Computed values

Within r2SCAN, the (001) facet of Ca2GaGeN (P21/m) is found to have a surface energy of 0.73 J/m². The (150) surface of Sr2SnBi2 (Cmc21) was studied in r2SCAN+rVV10, where its surface energy equals 0.52 J/m². The (010) facet of La2SnO5 (Pnma) was studied in r2SCAN, where its surface energy equals 0.96 J/m². The (100) facet of RhIrB (Pnma) was studied in r2SCAN, where its surface energy equals 2.14 J/m². Within r2SCAN, the (11-1) facet of Ag2GeS3 (Cc) is found to have a surface energy of 0.36 J/m². The (210) facet of spinel MgIn2S4 was studied in r2SCAN+rVV10, where its surface energy equals 0.72 J/m². Within r2SCAN, the (11-1) facet of LaCuTeS (P21/c) is found to have a surface energy of 0.49 J/m². Within r2SCAN, the (0001) facet of TlTiSbO6 (P312) (remark: may be polar) is found to have a surface energy of 1.54 J/m². The (11-2) facet of Ta5W (C2/m) was studied in r2SCAN+rVV10, where its surface energy equals 3.02 J/m². The (100) facet of P (P-1) was studied in r2SCAN+rVV10, where its surface energy equals 0.14 J/m². Within r2SCAN, the (101) surface of ScPtGe (Pnma) is found to have a surface energy of 1.35 J/m². The (001) facet of InSbSe (Pnma) was studied in r2SCAN+rVV10, where its surface energy equals 0.17 J/m². Within r2SCAN+rVV10, the (102) facet of defect chalcopyrite CdIn2Te4 is found to have a surface energy of 0.49 J/m². Within r2SCAN, the (110) facet of CuHg2AlS4 (I-42m) is found to have a surface energy of 0.39 J/m². The (103) facet of AgInSnSe4 (I-4) was studied in r2SCAN+rVV10, where its surface energy equals 0.57 J/m². Within r2SCAN, the (001) facet of NaGd4S5 (Immm) is found to have a surface energy of 0.86 J/m².